Simulation summary

rhombohedral MnCoPb₂O₆ [R3, rhombohedral]; r²SCAN+U; shear modulus G: 54 GPa; Young's modulus E: 142 GPa
hexagonal In₂HgSe₂ [P6̄m2, hexagonal]; an independent-particle absorption spectrum (r²SCAN, shifted to HSE06's gap); calculated absorption onset relative to the band gap: 0.09 eV; birefringence Δn at 589 nm: 0.308; 589 nm refractive index: 3.10
(3 3 1) cubic PtFe₃ surface [Fm3̄m, cubic]; r²SCAN; specific surface energy: 2.20 J/m^2
orthorhombic LaOI [Imm2, orthorhombic]; r²SCAN+rVV10; mass per unit volume: 5.64 g/cm³; cohesive energy (E_coh): 5.86 eV atom⁻¹
cubic Be₃₁ZnO₃₂ [P4̄3m, cubic], temperature: 300; Boltzmann equation in PET-MAD, on a structure that the potential relaxed and DFT didn't; MLIP-BTE ⟨κ_lat⟩ at 300 K: 81.33 W m⁻¹ K⁻¹; BTE-calculated κ_latt in the direction of easiest heat flow at 300 K (ML interatomic potential): 81.33 W m⁻¹ K⁻¹; lattice thermal conductivity along the least conductive direction at 300 K (BTE, machine-learned potential): 81.33 W m⁻¹ K⁻¹; highest-to-lowest directional ratio of lattice thermal conductivity κl at 300 K obtained by solving the BTE with a machine learning potential (MLP): 1.00; average lattice thermal conductivity without isotope scattering at 300 K from the Boltzmann transport equation with a machine-learned interatomic potential: 83.29 W m⁻¹ K⁻¹; MLIP-predicted mean relative line width of the phonon modes at 300 K from the Peierls-Boltzmann equation: 0.24 %
rhombohedral GaSiTe [R3̄m, rhombohedral], temperature: 300; Boltzmann equation in PET-MAD, on a structure that the potential relaxed and DFT didn't; relative coherence contribution to the lattice thermal conductivity at 300 K (BTE, machine-learned potential): 0.19 %; four-phonon scattering fraction for heat-carrying phonons at 300 K (BTE, MLIP): 14.8 %; phonon mean free path at 50% cumulative lattice thermal conductivity at 300 K (BTE, machine-learning potential): 254.7 nm; lattice contribution to the a-axis thermal conductivity at 300 K (MLFF + BTE): 41.48 W m⁻¹ K⁻¹; κL along b at 300 K (BTE, MLIP): 41.48 W m⁻¹ K⁻¹; lattice thermal conductivity κL in the c direction at 300 K from the phonon BTE with a machine learning interatomic potential: 3.17 W m⁻¹ K⁻¹
(2 1 1) tetragonal Cd₂PI surface [I4̄2d, tetragonal]; r²SCAN+rVV10; specific surface energy: 0.50 J/m^2
trigonal LaSbSiO₆ [P312, trigonal], temperature: 300; Boltzmann equation in r²SCAN; r2SCAN BTE lattice thermal conductivity at 300 K, averaged over x, y and z: 8.94 W m⁻¹ K⁻¹; lattice thermal conductivity along the least conductive direction at 300 K (r2SCAN): 7.60 W m⁻¹ K⁻¹; ratio of largest to smallest principal lattice thermal conductivity at 300 K from the phonon Boltzmann equation at the r²SCAN level: 1.27; average phonon linewidth-to-frequency ratio at 300 K from the Boltzmann transport equation with r2SCAN: 1.14 %; wave-like tunneling fraction of the lattice thermal conductivity at 300 K from the Boltzmann transport equation with r2SCAN: 2.18 %